interstitial N in a stack of amorphous HfO2 between TaN(001) electrodes, 2.1 Å from the electrode's outer plane at interface 1, 8.0×10¹³ per cm² / DFT-PBEsol (remark: one site in one model; the oxide holds a little charge at the Fermi level; only its sign was checked against measurements) / ΔSBH for electrons (positive = increase in effective work function): 0.10 eV
O on N's site in a stack of monoclinic HfO2(010) between TiN(001) electrodes with 3.7 more O per nm², in the electrode's outer plane at interface 1, at a site bonded to 5 Ti, 9.4×10¹³ per cm² / DFT-HSE06 (remark: one site in one model; only its sign was checked against measurements) / ΔSBH for electrons (positive = increase in effective work function): -0.01 eV
Al_Zr in the TiN(001)/m-ZrO2(010)/TiN(001) stack with 5.5 excess O per nm², interface 1, m-ZrO2 side, 3.4 Å from the electrode's surface plane, site bonded to 7 O, 9.2×10¹³ /cm² / DFT-HSE06 (remark: one site in one model; the defect moves or rebonds away from this site; includes a wider rearrangement of the stack; only its sign was checked against measurements) / ΔSBH for electrons (positive = increase in effective work function): 0.03 eV